First-principles data

crystal & case & theory & remark & average back-bond ICOHP to Ru before surface modification (bonds that stay intact, surface Ru that receives 1 added I) [eV] & average back-bond ICOHP to Ru after surface modification (unbroken bonds, surface Ru with 1 added I) [eV] \\
\hline
initially clean Ru(101̄0) after adsorption of 2.2 I atoms per nm² & surface area of 0.92 nm² per cell & r²SCAN+rVV10 & from a provisional projection; r2SCAN+rVV10's magnetism here may be an artefact & -1.64 & -1.57 \\